DFT results

MACE-MPA-0 (machine-learned potential) run on Au3K3Sb2 (R-3m, #166), neutral K vacancy (VK) (14-fold site), 32-atom cell, from the pure elements finished: formation enthalpy = 1.1 eV
DFT (PBE) run on HfZr4C2N3 (Cm), neutral N vacancy (site 3 of 3), 30-atom cell, from the pure elements finished: formation enthalpy = 3.0 eV
PET-OMat-S (machine-learned potential) run on ZnMgO2 (Cm, #8), neutral Mg vacancy (VMg) (site 1 of 2), 36-atom cell, from the pure elements finished: formation enthalpy = 7.9 eV
DFT (PBE) run on TiHfSrBaO6 (F-43m, #216), neutral Ba vacancy (VBa), 40-atom cell, from the pure elements finished: formation enthalpy = 8.3 eV
DFT (LDA) run on Cu2SeTe (Pmm2), neutral Se interstitial, 32-atom cell, from the pure elements (remark: doubtful: it includes the strain energy of another functional's geometry) finished: formation enthalpy = 1.3 eV
DFT (PBE) run on SnZrMg4Si2N8 (P1, #1), neutral Sn antisite on the Si site (SnSi) (site 2 of 2), 32-atom cell, from the pure elements finished: formation enthalpy = 3.7 eV
DFT (PBEsol) run on TiScH4 (R-3m, #166), neutral Sc antisite on the Ti site (ScTi), 24-atom cell, from the pure elements finished: formation enthalpy = -0.5 eV
DFT (PBE) run on ScTe (P63/mmc), neutral Sc interstitial, 32-atom cell, Te-rich finished: formation enthalpy = 4.6 eV
vdW-DF2 run on marcasite-type RuP2 (Pnnm), neutral P interstitial, 24-atom cell, Ru-rich (remark: doubtful: it includes the strain energy of another functional's geometry) finished: formation enthalpy = 7.7 eV
DFT (PBEsol) run on Sn3Si7 (Cm), neutral Sn vacancy (site 1 of 3), 30-atom cell, Sn-rich (remark: doubtful) finished: formation enthalpy = 2.6 eV
MACE-MPA-0 (machine-learned potential) run on wurtzite AlN (P63mc), neutral Al vacancy, under +2.4% of biaxial strain in the (0001) plane, 48-atom cell, N-rich finished: formation enthalpy = 5.0 eV
DFT (r2SCAN) run on MoWGeSi3 (Amm2, #38), neutral Mo antisite on the Ge site (MoGe), 36-atom cell, from the pure elements (remark: doubtful: it includes the strain energy of another functional's geometry) finished: formation enthalpy = 3.0 eV
DFT (PBEsol) run on willemite-II trisilicon tetranitride, neutral N vacancy (VN), 28-atom cell, N-rich (remark: doubtful: it includes the strain energy of another functional's geometry) finished: formation enthalpy = 5.5 eV
PET-OMat-S (machine-learned potential) run on cubic potassium tantalum oxide, neutral K vacancy (VK), 35-atom cell, from the pure elements finished: formation enthalpy = 3.5 eV
optB86b-vdW run on Ti3HfCN3 (R3m), neutral Hf vacancy, under +4.5% of biaxial strain in the (0001) plane, 32-atom cell, from the pure elements (remark: doubtful: it includes the strain energy of another functional's geometry) finished: formation enthalpy = 3.7 eV
PW91 run on Sc2CSe (R3m), neutral Sc vacancy (3-fold site), 28-atom cell, from the pure elements (remark: doubtful: it includes the strain energy of another functional's geometry) finished: formation enthalpy = 1.2 eV
DFT (PBE) run on BeTiB (P-6m2), neutral Ti-on-Be antisite, 24-atom cell, from the pure elements finished: formation enthalpy = 3.2 eV
PET-OMat-S (machine-learned potential) run on TaHfS3Se (P3m1, #156), neutral S vacancy (VS) (site 1 of 3), 24-atom cell, from the pure elements (remark: doubtful: it includes the strain energy of another functional's geometry) finished: formation enthalpy = 3.2 eV
PET-OMat-S (machine-learned potential) run on GeSi5N8 (Pm, #6), neutral N vacancy (VN) (site 2 of 8), 28-atom cell, from the pure elements finished: formation enthalpy = 4.6 eV
PET-OMat-S (machine-learned potential) run on Mo3TaN4 (P-3m1, #164), neutral C at an interstitial site (C_i), 32-atom cell, from the pure elements finished: formation enthalpy = 3.7 eV
DFT (PBE) run on tungsten hemiboride (I4/mcm, #140), neutral N at an interstitial site (N_i), under -2% of biaxial strain in the (001) plane, 24-atom cell, B-rich finished: formation enthalpy = 2.7 eV
r2SCAN+rVV10 run on MoWSe3Te (P3m1, #156), neutral Se vacancy (VSe) (site 1 of 3), 24-atom cell, from the pure elements finished: formation enthalpy = 3.4 eV
DFT (LDA) run on Al2Ga4P3As3 (P1), neutral Ga-on-Al antisite (next to 1 As and 3 P), 36-atom cell, from the pure elements (remark: doubtful: it includes the strain energy of another functional's geometry) finished: formation enthalpy = 0.4 eV
DFT (r2SCAN) run on caesium iodate (R3m, #160), neutral O self-interstitial (O_i), 35-atom cell, from the pure elements finished: formation enthalpy = 1.7 eV